Simulation summary

RbBF$_{4}$ in F-43m, start: r²SCAN / GW (G₀W₀@r2SCAN) / calculated band gap: 12.45 eV